DFT results

When an O atom (bonded to 2 Ga; to 2 Ga and 1 Zn without the defect; 2.98 Å from the defect) at interstitial H (charge -1; as a hydroxyl; nearest metals Zn at 2.6 Å, Ga at 2.7 Å, In at 2.7 Å, Zn at 2.8 Å and Ga at 2.8 Å) in amorphous InGaZnO4 is calculated with LAK on r2SCAN geometries (remark: such values missed their lab check; a learned potential made the glass; metals trap two of the electrons, and in HSE06 such forms are almost never as stable as charge +1), the ¹⁷O quadrupolar coupling constant C_Q is -6.48 MHz.